Simulation summary

## B1 silver(I) chloride, point defect Mg$_\text{Ag}$, dopant: Mg, 6.25%
mBJ results
theoretical maximum bandgap in the neighbourhood of the Fermi energy: 2.554 eV
theoretical HOMO-LUMO gap: 0.000 eV
lab value: undoped AgCl (Fm-3m): band gap 3.2 eV (indirect)

## Al$_{2}$TeSe, point defect Cl$_\text{Se}$ in a sheet, substituted fraction x = 1/9
DFT-PBEsol results
remark: doubtful
work function φ: 3.86 eV

## Al8P3As5 in Pm
DFT-HSE06 results
theoretical maximum bandgap in the neighbourhood of the Fermi energy: 1.997 eV
theoretical HOMO-LUMO gap: 1.997 eV

## TiTaO$_{4}$(010) surface in #65, 10.2 Å thick film
DFT (LDA) results
DOS within ~0.2 eV of E$_{F}$: 0.521 states/eV per atom
spin polarization around the Fermi energy: 45.35 %
largest atomic spin magnetic moment: 0.459 μ_B

## PtSnS$_{2}$Se$_{2}$ in #10
r²SCAN+D3(BJ) results
average interlayer spacing: 5.747 Å

## Ni, (001) film, about 9 Å thick
DFT-PBEsol results
DOS within ~0.2 eV of E$_{F}$: 1.674 states/eV per atom
spin polarization around the Fermi energy: -79.36 %
largest atomic spin magnetic moment: 0.768 μ_B

## AgLi$_{2}$Sb in #63
HSE06@PBE results
theoretical minimum vertical band gap: 0.577 eV

## LaCuOSe (lanthanum copper oxyselenide) in #129, (100)-oriented surface, 8.0 Å thick film
LAK results
electron affinity: 2.00 eV

## VCrTe3 in R-3
DFT-PBE results
net magnetization: 1.01 μ_B/atom

## Al$_{4}$Cu(001) surface in #12, 17.8 Å thick film
MACE-MPA-0 (machine-learned potential) results
surface formation energy: 0.77 J/m²

## HgCd$_{2}$SeTe$_{2}$ in #156, point defect Ag$_\text{Cd}$ (next to 1 Se and 3 Te), substituted fraction x = 1/8
DFT-PBEsol results
theoretical HOMO-LUMO gap: 0.000 eV

## HfTiO$_{4}$ (hafnium titanate) in #119, (100)-oriented surface, 5.8 Å thick film
PW91 results
remark: doubtful: the cells may differ in a second way, such as a distortion that only some of them made, so their differences needn't come from the stated change
ionization energy: 6.65 eV